Computed values

TiAlGe (space group P-62m) by DFT-LDA (remark: doubtful: it includes the strain energy of another functional's geometry) -> formation energy -0.38 eV/atom
Ti4AuC2Sb (space group P-6m2) by vdW-DF2 -> formation energy -0.62 eV/atom
As$_2$OS$_2$ (space group Cmc2$_1$) by DFT-LDA (remark: doubtful: it includes the strain energy of another functional's geometry) -> formation energy -0.49 eV/atom
TaMoC$_2$ (space group P6$_3$/mmc) by DFT-LDA -> formation energy -0.24 eV/atom